crystal & symmetry & theory & remark & mean altermagnetic spin-splitting energy calculated with the HSE06 hybrid functional [eV] \\
\hline
Ag$_2$VO(P$_2$O$_7$) & P2$_1$/c & a test of r2SCAN+U's magnetic order (no splitting calculated) & not an altermagnet & 0.000 \\
Mn₂HTeBr & C2 & a test of r2SCAN+rVV10's magnetic order (no splitting calculated) & not an altermagnet & 0.000 \\
Li2Ba2Mn6P4OSe2 & I4/mmm & a study of an altermagnet's splitting in HSE06 (with r2SCAN's k-mesh correction) & from a coarse k-mesh & 0.090 \\
Ni$_5$SnO$_4$(BO$_3$)$_2$ & P2$_1$/c & a test of r2SCAN+U's magnetic order (no splitting calculated) & - & 0.000 \\
orthorhombic copper metagermanate & - & a test of r2SCAN+U+rVV10's magnetic order (no splitting calculated) & not an altermagnet & 0.000 \\
PbCu2O3 & Cmme & a test of r2SCAN's magnetic order (no splitting calculated) & - & 0.000 \\
Mn$_3$Te$_2$Cl$_4$ & Pnnm & a study of an altermagnet's splitting in HSE06 (with r2SCAN+rVV10's k-mesh correction) & from a coarse k-mesh & 0.114 \\
LiMnMoO$_4$F & C2/c & a test of r2SCAN's magnetic order (no splitting calculated) & not an altermagnet & 0.000 \\